optB86b-vdW gives orthorhombic K3BrCl2 (space group Immm, No. 71) a calculated energy band gap of 4.73 eV.